Calculated properties

When a (110)-oriented brannerite O6Ti2U surface (6.8 Å thin film) is calculated with PBEsol+SOC, the E_surf is 0.81 J/m^2.
When a (11-20)-oriented Co4Cu3 surface in R-3m (6.2 Å thin film) is calculated with DFT (PBEsol), the E_surf is 2.50 J/m^2.